DFT results

tetragonal YZr2Cu (space group P4mm) | DFT (r2SCAN) | bulk resistivity × MFP, c direction 38.49 10⁻¹⁶ Ω m²